Calculations on WBr2Cl2 [C2/m] with r²SCAN+U+rVV10 yield an average QTAIM atomic volume of W of 13.9 Å3, an average QTAIM atomic volume of Br of 30.8 Å3 and an average QTAIM atomic volume of Cl of 29.4 Å3.
With r²SCAN, we obtain for silver yttrium molybdate (YAgMo2O8) [P-1] a single-crystal elastic constant C11 of 119 GPa, a single-crystal elastic constant C12 of 43.3 GPa, a single-crystal elastic constant C13 of 84.5 GPa, a single-crystal elastic constant C22 of 110 GPa, a single-crystal elastic constant C23 of 48.1 GPa and a single-crystal elastic constant C33 of 210 GPa.
Calculations on LaScIr [P4/nmm] with r²SCAN yield an average QTAIM atomic volume of La of 24.7 Å3, an average QTAIM atomic volume of Sc of 11.7 Å3 and an average QTAIM atomic volume of Ir of 35.2 Å3.
With r²SCAN, we obtain for V3NiAl [P21/m] a g(EF) of 0.49 per eV per atom.
Calculations on Zr3NiGe3 [C2/m] with r²SCAN yield a volume-normalised absorption cross-section of a small spherical particle in water over 400–700 nm of 13 μm²/μm³ and a volume-normalised absorption cross-section of a small spherical particle in water over 700–1350 nm of 5.1 μm²/μm³.
With r²SCAN + spin-orbit coupling, we obtain for Hf3MnCo2 [P4/mmm] a mL(Mn) with spins along the c direction of 0.007 μB, a mL(Co) with spins along the c direction of 0.058 μB, a m_orb(Mn) for M ∥ [110] of 0.001 μB and a m_orb(Co) for M ∥ [110] of 0.058 μB.
With r²SCAN, we obtain for GdCrPoO6 [P-31c] a magnitude of the Gd spin magnetic moment with spin-orbit coupling of 6.84 μB and a magnitude of the Cr spin magnetic moment with spin-orbit coupling of 2.12 μB.
Calculations on LuCu3Al2 [Cmmm] with r²SCAN yield a shortest Cu–Cu distance of 2.48 Å, a shortest Cu–Al bond length of 2.52 Å and a shortest Lu–Cu bond length of 2.90 Å.
With r²SCAN, we obtain for ScRh2P2 [I4/mmm] an interband contribution to ε2 at 0.5 eV of 34, an interband contribution to ε2 at 0.75 eV of 30, an interband contribution to ε2 at 1 eV of 27, an interband contribution to ε2 at 1.25 eV of 32, an interband contribution to ε2 at 1.5 eV of 24 and an interband contribution to ε2 at 2 eV of 17.
With r²SCAN, we obtain for RhPd3Sb2 [Ibam] an unscreened Drude plasma energy of 3.97 eV, a lowest bare plasma energy over all polarisations of 2.60 eV, a lowest plasmon excitation energy of 14.64 eV, a Q_LSP (−ε′/ε″) at 633 nm of 0.27, an absorptance averaged over the solar spectrum in the opaque limit of 41 % and a luminous transmittance of a 10 nm thick film of 27 %.
Calculations on Na4OIBr [I4mm] with r²SCAN yield an average volume per atom of 23.0 Å³/atom.
With r²SCAN+rVV10, we obtain for ordered La3PtSe1.5S0.5 [C2/m] a N(EF) with SOC of 0.69 per eV per atom.
Calculations on C2H7N7O [P21/c] with r²SCAN+rVV10 yield a shortest H–N bond length of 1.01 Å, a shortest C–O bond length of 1.27 Å, a shortest N–N distance of 1.29 Å and a shortest C–N bond length of 1.33 Å.
Calculations on Sr2BiNbO6 [Pn-3] with r²SCAN yield a r²SCAN energy gap without spin-orbit interaction of 2.48 eV.
With r²SCAN, we obtain for SrTiSi2O7 [C2] an occupation n_3d per Ti atom of 1.9, a mean energy of the filled titanium 3d states measured from the valence band edge of -3.35 eV, an occupation n_3p per Si atom of 0.9, a mean energy of the filled silicon 3p states measured from the valence band edge of -4.20 eV, an occupation n_2p per O atom of 5.1 and a mean energy of the filled oxygen 2p states measured from the valence band edge of -2.55 eV.
With r²SCAN, we obtain for K3PdSc2O6 [C2/m] a me* of 22.00 m0.
With r²SCAN+U, we obtain for Cd4CrPaO8 [R3m] a Vzz at the Cr nucleus of -0.198 ×10²¹ V/m², an EFG asymmetry (Cr) of 0.00, an absolute value of the nuclear quadrupole coupling constant of chromium of 0.717 MHz and a highest nuclear quadrupole resonance frequency of chromium of 0.359 MHz.
Calculations on Ca4CeTh3As8 [R-3m] with r²SCAN+rVV10 yield an occupation n_4s per As atom of 1.6, a mean energy of the filled arsenic 4s states measured from the valence band edge of -9.45 eV, an occupation n_4p per As atom of 4.1 and a mean energy of the filled arsenic 4p states measured from the valence band edge of -1.42 eV.
With r²SCAN+U, we obtain for NiSeO2 [P1] a me* of 1.90 m0.
Calculations on hureaulite-type Co5(HPO4)2(PO4)2·4H2O with r²SCAN+U yield a shortest H–O bond length of 0.98 Å, a shortest P–O bond length of 1.52 Å and a shortest Co–O bond length of 2.03 Å.
With r²SCAN, we obtain for Pd6Zn5As [Immm] an interband contribution to ε2 at 3 eV of 7.7 and an interband contribution to ε2 at 5 eV of 6.9.
With r²SCAN, we obtain for PdCu14Zn [Amm2] a plasma energy of 6.23 eV, a root-mean-square Fermi velocity of 7.80 ×10⁵ m/s, a product of electrical resistivity ρ and carrier mean free path λ of 10.8 ×10⁻¹⁶ Ω m², a minimum unscreened plasma frequency of 5.58 eV, a maximum Drude plasma frequency of 6.87 eV and a ρ0λ along the best axis of 9.20 ×10⁻¹⁶ Ω m².
With r²SCAN+rVV10, we obtain for ordered Cs0.5Li0.5Br [P4/nmm] a ΔE(VB1–VB2) of 0.00 eV.
Calculations on SrNiAl3 [Pnma] with r²SCAN yield a CIE L* of 77, a CIE a* of 4, a yellowness (b*) of -2 and a C*ab of 4.